When the reactant complex of the gas-phase protolysis Cu(dmap)2 + CH3OH → Cu(CH3O)(dmap) + Hdmap (doublet; Hdmap: 1-dimethylamino-2-propanol, dmap: 1-dimethylamino-2-propoxide) is calculated with PBE0-D3(BJ)//ωB97X-D3(BJ) (remark: not checked against measurements), the H − H(separated reactants) at 298 K is -48.2 kJ/mol.
We ran PW6B95-D3(BJ)//ωB97X-D3(BJ) on an intermediate species in the vapor-phase ligand exchange of B(CH2CH3)2(CH3) with Zn(C2H5)2 producing B(CH2CH3)3 and Zn(C2H5)(CH3) (singlet, with both the old and the new bonds) (remark: not checked against measurements) and found that its H − H(separated reactants) at 298 K is -3.2 kJ/mol.
We ran PBE0-D3(BJ)//ωB97X-D3(BJ) on the prereaction complex for gas-phase formation of Mo(C2H5)Br4I from MoBr4 and CH3CH2I by oxidative addition (OA) (triplet) (remark: not checked against measurements) and found that its H − H(separated reactants) at 298 K is -36.0 kJ/mol.
When an intermediate of the gas-phase ligand exchange PtCl2(CO)2 + GeH4 → PtHCl(CO)2 + GeH3Cl (singlet, whose only reacting bonds are the old Pt-Cl and the new Pt-H) is calculated with r²SCAN-D4//ωB97X-D3(BJ) (remark: not checked against measurements), the H − H(separated reactants) at 298 K is 30.7 kJ/mol.
We ran PW6B95-D3(BJ)//ωB97X-D3(BJ) on a reaction intermediate for the protolytic cleavage MoO(NH2)3Cl + NH3 → MoO(NH2)4 + HCl (gas phase) (singlet, whose only reacting bonds are the old H-N and the new Mo-N, off the path) (remark: not checked against measurements) and found that its H − H(separated reactants) at 298 K is 27.2 kJ/mol.
When the reactant complex of the gas-phase ligand exchange Co(CH2CHCH2)(CO)3 + Al(C2H5)3 → Co(C2H5)(CO)3 + Al(CH2CHCH2)(C2H5)2 (singlet) is calculated with ωB97M-V//ωB97X-D3(BJ) (remark: not checked against measurements), the H − H(separated reactants) at 298 K is -31.9 kJ/mol.
When an intermediate of the gas-phase protolysis Ti(N(CH3)2)2Cl2 + N2H4 → Ti(N(CH3)2)2(NH2NH)Cl + HCl (singlet, whose only reacting bonds are the old H-N and the new Ti-N) is calculated with PBE0-D3(BJ)//ωB97X-D3(BJ) (remark: not checked against measurements), the H − H(separated reactants) at 298 K is -9.2 kJ/mol.
When the reactant complex of the gas-phase abstraction WH2Cp2 + Br → WHCp2 + HBr (doublet) is calculated with r²SCAN-D4//ωB97X-D3(BJ) (remark: not checked against measurements; strong spin-orbit coupling is left out), the H − H(separated reactants) at 298 K is -132.7 kJ/mol.
When the reactant complex of the gas-phase ligand exchange Ir(acac)3 + AlH3 → IrH(acac)2 + AlH2(acac) (singlet; acac: acetylacetonate) is calculated with PBE0-D3(BJ)//ωB97X-D3(BJ) (remark: not checked against measurements), the H − H(separated reactants) at 298 K is -86.6 kJ/mol.
We ran ωB97M-V//ωB97X-D3(BJ) on the exit-channel complex of the gas-phase SnCl2 + AlH(CH3)2 → SnHCl + Al(CH3)2Cl ligand exchange (singlet) (remark: not checked against measurements) and found that its H − H(separated reactants) at 298 K is -151.7 kJ/mol.
When the reactant complex (RC) of the protolysis Ta(OH)3F2(g) + H2O(g) → Ta(OH)4F(g) + HF(g) (singlet) is calculated with ωB97M-V//ωB97X-D3(BJ) (remark: not checked against measurements), the H − H(separated reactants) at 298 K is -61.7 kJ/mol.
When the product complex of the gas-phase abstraction Al(CH3CH(CH3)O)(CH3)2 + O → Al(CH3CH(CH3)O)(CH2)(CH3) + OH (triplet) is calculated with PW6B95-D3(BJ)//ωB97X-D3(BJ) (remark: not checked against measurements), the H − H(separated reactants) at 298 K is -223.3 kJ/mol.